Simulation summary

With RPBE on r²SCAN geometries, we obtain for one impact of a neutral 15 eV He atom on clean W(100) surface (incident along the normal, on a line that passes 1.87 Å from W at the top and 1.94 Å from W at the top, slab at 0 K, at the moment of the greatest force on the projectile) (remark: not checked against measurements; one trajectory, not a mean) a potential energy (relative to the slab at rest and the projectile far away) of 14.68 eV. Calculations on one impact of a neutral 15 eV Ar atom on Si(100)-(2×1), with one Cl on each dimer atom (incident along the normal, aimed at a point 0.1 Å from the highest atom, which is Cl, on a line that passes 0.10 Å from Cl 1.9 Å above the top and 0.67 Å from Si at the top, slab at 0 K, at the moment of the greatest force on the projectile) with PBEsol on r²SCAN geometries (remark: not checked against measurements; one trajectory, not a mean) yield a potential energy (relative to the slab at rest and the projectile far away) of 7.83 eV. With DFT-r2SCAN, we obtain for one impact of a neutral 4 eV Xe atom on bare Pt(111) (incident at 45° from the normal, on a line that passes 0.97 Å from Pt at the top and 1.34 Å from Pt at the top, slab at 0 K, at the moment of the greatest force on the projectile) (remark: not checked against measurements; one trajectory, not a mean) a potential energy (relative to the slab at rest and the projectile far away) of 1.56 eV.